DFT results

GGA-PBEsol predicts that ZrNiSi2 (space group Pmn21) (+1.5% biaxial strain in the (100) plane, other dimensions held) has a calculated electronic band gap of 0.00 eV.
SevenNet-0 (machine-learned potential) predicts that Rb2TeBrF6 (space group Fm-3m) has a volume per atom of 24.3 Å^3/atom.
r²SCAN predicts that 2H-SiC (space group P63mc) (started as wurtzite) (remark: doubtful: it includes the strain energy of another functional's geometry) has an energy per atom referenced to the R3m structure of 4.13 meV per atom.
PBE+U gives the gadolinium iron carbide GdFe4C (space group P6/mmm, hexagonal) a formation energy from the elements of -0.09 eV/atom.